compound & symmetry & method & (ρλ)_max (worst transport axis) [×10⁻¹⁶ Ω m²] \\
\hline
DyCdGa & P-62m & r²SCAN & 145 \\